Calculated properties

Formula  Space group  Theory  Electron band mass [mₑ]
BiNpO6Tl2  Fm-3m  r²SCAN  25.00
EuF4Sr  P4/mmm  r²SCAN  0.52
AgLiPo  F-43m  r²SCAN+rVV10  0.03
Na2O6PuSc  R-3  r²SCAN  4.60
SrPaCl6  C2/m  r²SCAN+rVV10  8.40
Ca2N3Nb  C2/c  r²SCAN  0.49
C10H16O4S2  P-1  r²SCAN+rVV10  3.70
Cl6K2RhTl  R-3  r²SCAN+rVV10  0.76